DFT (PBE) predicts that neutral Vac(Ni) in NiCuAl (P3m1, no. 156) (cell size N_atoms = 27) has a mean radial displacement of the defect's first coordination shell (positive outward) of -0.004 Å and a largest atomic shift in the host crystal of 0.073 Å.